Computed values

## AgAu11In2Sn2 (I4/mmm)
r2SCAN+D3(BJ) results
remark: doubtful: it includes the strain energy of another functional's geometry
alloy formation enthalpy from the P4/mmm parent compounds Ag6InSn and Au6InSn: -11.40 meV per atom